Calculated properties

HfTi₂C₃ (Immm, no. 71), isolated Y solute atom
functional: r²SCAN
solution energy of Y on the Hf site: 0.65 eV
solution energy of Y on the Hf site at saturation: 1.56 eV
Y_Hf defect relaxation volume ΔV_rel: 5.8 Å^3